Simulation summary

According to GGA-PBEsol, Mg-Si co-doped wurtzite GaN with 25% Mg and 25% Si on the cation sites (zero external stress, single Ga₂₄Mg₁₂Si₁₂N₄₈ SQS cell, concerted ferroelectric switching via layered hexagonal geometry) (remark: not checked against measurements) has a switching barrier of 370.9 meV per formula unit, an energy of the reversed state relative to the start, with the dopants left in place of 17.5 meV per formula unit and a spontaneous polarization (half the charge switched along c) of 133.1 μC/cm².